crystal, symmetry, system, method, remark, result
hcp Ru, P63/mmc, Be on Ru's site, RPBE, the same calculation in PBEsol missed its lab check, relaxation volume -3.1 Å³; slope of the formation energy with tensile biaxial strain in the (001) plane 93 meV/%; slope of the formation energy with tensile strain under uniaxial stress along [100] 35 meV/%
Ta, Im-3m, Pb_{Ta}, DFT (r2SCAN), -, relaxation volume (216-site supercell) 5.4 Å³; distance from the defect atom to the nearest Ta atom 2.97 Å; Bader charge of the Pb defect atom -0.90 e
Ag, Fm-3m, Ni_{Ag}, DFT (r2SCAN), -, relaxation volume (216-site supercell) -7.4 Å³; distance from the defect atom to the nearest Ag atom 2.84 Å; Bader charge of the Ni defect atom 0.06 e
wurtzite AlN, P63mc, "Cd_{Al}, ground-state configuration in each charge state", DD-r²SCAN, not checked against measurements, "relaxation volume (charge -1, Fermi level at the valence band top) 10.4 Å³; relaxation volume (charge -1, Fermi level at the conduction band bottom) 3.4 Å³; slope of the formation energy with tensile biaxial strain in the (001) plane (charge -1, Fermi level at the valence band top) -311 meV/%; slope of the formation energy with tensile strain under uniaxial stress along [100] (charge -1, Fermi level at the valence band top) -111 meV/%"
4H-SiC, P63mc, "N on Si's site next to a vacancy of Si, in the lowest form on its migration path", hybrid DFT (HSE06), not checked against measurements, "relaxation volume (charge -2, Fermi level at the valence band top) -8.7 Å³; relaxation volume (charge -2, Fermi level at the conduction band bottom) -9.4 Å³"
alpha-GaN, -, "(Mg_{Ga} + V_{N}) complex, ground-state configuration in each charge state", DD-r²SCAN, not checked against measurements, "relaxation volume (charge +2, Fermi level at the valence band top) 11.9 Å³; relaxation volume (charge +2, Fermi level at the conduction band bottom) 24.0 Å³; slope of the formation energy with tensile biaxial strain in the (001) plane (charge +2, Fermi level at the valence band top) -311 meV/%; slope of the formation energy with tensile strain under uniaxial stress along [100] (charge +2, Fermi level at the valence band top, minimum over orientations) -120 meV/%; slope of the formation energy with tensile strain under uniaxial stress along [100] (charge +2, Fermi level at the valence band top, maximum over orientations) -97 meV/%"
monoclinic HfO2, P21/c, "As_{O}, ground-state configuration in each charge state", hybrid DFT (HSE06), not checked against measurements, "relaxation volume (charge -1, Fermi level at the valence band top) 7.3 Å³; relaxation volume (charge -1, Fermi level at the conduction band bottom) 7.3 Å³; slope of the formation energy with tensile biaxial strain in the (001) plane (charge -1, Fermi level at the valence band top) -405 meV/%; slope of the formation energy with tensile strain under uniaxial stress along [100] (charge -1, Fermi level at the valence band top) -69 meV/%"
bixbyite In2O3, Ia-3, "V_{O}, ground-state configuration in each charge state", DD-r²SCAN, not checked against measurements, "relaxation volume (charge +1, Fermi level at the valence band top) 1.9 Å³; relaxation volume (charge +1, Fermi level at the conduction band bottom) 7.6 Å³"
MnP-type NiSi, Pnma, vacancy of Si, DFT (PBEsol), not checked against measurements, relaxation volume -4.4 Å³; slope of the formation energy with tensile biaxial strain in the (001) plane 136 meV/%; slope of the formation energy with tensile strain under uniaxial stress along [100] 2 meV/%
Cu, Fm-3m, Hf on Cu's site, DFT (r2SCAN), the same calculation in PBEsol missed its lab check, relaxation volume 10.8 Å³; slope of the formation energy with tensile biaxial strain in the (111) plane -141 meV/%; slope of the formation energy with tensile strain under uniaxial stress along [100] -19 meV/%
Al3Sc, Pm-3m, "Ta_Sc at the (111) APB, fault vector 1/2[1-10]", r²SCAN (VASP), -, relaxation volume (far from the fault) -7.8 Å³
monoclinic ZrO2, P21/c, "Re on Zr's site, in its lowest form at each charge", DFT (r2SCAN), not checked against measurements, relaxation volume (charge 0) -0.3 Å³
InGaZnO4, P2/m, "V_{Zn}, cation-ordered structure, lowest-energy configuration for each charge state", DFT (r2SCAN), not checked against measurements, "relaxation volume (charge -2, Fermi level at the valence band top) -2.4 Å³; relaxation volume (charge -2, Fermi level at the conduction band bottom) -8.8 Å³; slope of the formation energy with tensile biaxial strain in the (001) plane (charge -2, Fermi level at the valence band top) -134 meV/%; slope of the formation energy with tensile strain under uniaxial stress along [100] (charge -2, Fermi level at the valence band top) -33 meV/%"
fluorite CaF2, -, "Cu_{i}, lowest-energy state along the hop path", DFT (r2SCAN), not checked against measurements, "relaxation volume (charge +1, Fermi level at the valence band top) 8.3 Å³; relaxation volume (charge +1, Fermi level at the conduction band bottom) 19.0 Å³"
B2 NiAl, -, V_{Al}, DFT (PBEsol), not checked against measurements, relaxation volume -5.8 Å³; slope of the formation energy with tensile biaxial strain in the (001) plane 43 meV/%; slope of the formation energy with tensile strain under uniaxial stress along [100] 13 meV/%
HfSiO4, I41/amd, "vacancy of O next to a vacancy of O, in its lowest form at each charge", DD-r²SCAN, not checked against measurements, "relaxation volume (charge +2, Fermi level at the valence band top) 0.1 Å³; relaxation volume (charge +2, Fermi level at the conduction band bottom) 7.9 Å³; slope of the formation energy with tensile biaxial strain in the (001) plane (charge +2, Fermi level at the valence band top) -65 meV/%; slope of the formation energy with tensile strain under uniaxial stress along [100] (charge +2, Fermi level at the valence band top, minimum over orientations) -98 meV/%; slope of the formation energy with tensile strain under uniaxial stress along [100] (charge +2, Fermi level at the valence band top, maximum over orientations) 36 meV/%"